Calculations on a sheet of Pt3Se4Te2 with vdW-DF2 (remark: doubtful) yield a conduction band minimum below the vacuum level of 4.31 eV.
Calculations on the (11$\bar{2}$0) surface of LiVSe$_{2}$ (R3m) (10.1 Å film) with DFT-HSE06 yield a conduction band minimum below the vacuum level of 4.23 eV.
Calculations on the (100) surface of CdZn$_{2}$SeTe$_{2}$ (I$\bar{4}$m2) (8.6 Å film) with HSEsol yield a conduction band minimum below the vacuum level of 3.67 eV.
Calculations on an isolated sheet of diarsenic triselenide (As$_{2}$Se$_{3}$) (C2/m) (2 layers) with rev-vdW-DF2 yield a conduction band minimum below the vacuum level of 4.68 eV.
Calculations on the (010) surface of Mg$_{2}$AgInSe$_{4}$ (Cm) (6.4 Å film) with DFT-PBEsol yield a conduction band minimum below the vacuum level of 4.28 eV.
With DFT-PBEsol, we obtain for the (110) surface of Cs$_{5}$AgBr$_{4}$ (I4/mmm) (7.2 Å film) a conduction band minimum below the vacuum level of 1.52 eV.
Calculations on the (100) surface of Cd$_{5}$S$_{3}$Se$_{2}$ (Imm2) (8.4 Å film) with HISS yield a conduction band minimum below the vacuum level of 3.94 eV.
Calculations on the (110) surface of half-Heusler TiIrAs (10.4 Å film) with DFT-HSE06 yield a conduction band minimum below the vacuum level of 3.98 eV.
Calculations on the (100) surface of Tl$_{2}$ZnF$_{4}$ (I4/mmm) (10.3 Å film) with EV93 yield a conduction band minimum below the vacuum level of 2.27 eV.
Calculations on the (010) surface of ScGaN$_{2}$ (Cm) (8.4 Å film) with DFT-PBEsol yield a conduction band minimum below the vacuum level of 2.56 eV.
Calculations on the (001) surface of CdGa2SnO6 (C2/c) (5.5 Å film) with DFT-r2SCAN yield a conduction band minimum below the vacuum level of 4.43 eV.
Calculations on the (11$\bar{2}$0) surface of In$_{2}$GeSTe$_{2}$ (P3m1) (6.2 Å film) with DFT-PBEsol yield a conduction band minimum below the vacuum level of 4.09 eV.
With DFT-HSE06, we obtain for the (001) surface of SnGe (Pmma) (12.3 Å film, hydrogen-capped) a conduction band minimum below the vacuum level of 4.33 eV.
With DFT-r2SCAN, we obtain for a (11$\bar{2}$0) thin film of NaAcTe$_{2}$ (about 9 Å thick ({110} on the underlying cubic axes), with Sb for the outermost Ac) a conduction band minimum below the vacuum level of 3.91 eV.
Calculations on the (11$\bar{2}$0) surface of ZrGe$_{2}$O$_{6}$ (P$\bar{3}$1m) (9.8 Å film) with r2SCAN+rVV10 yield a conduction band minimum below the vacuum level of 3.67 eV.
Calculations on the (100) surface of NaHgPS4 (I-4) (12.7 Å film) with DFT-HSE06 (remark: doubtful: the cells may differ in a second way, such as a distortion that only some of them made, so their differences needn't come from the stated change) yield a conduction band minimum below the vacuum level of 2.94 eV.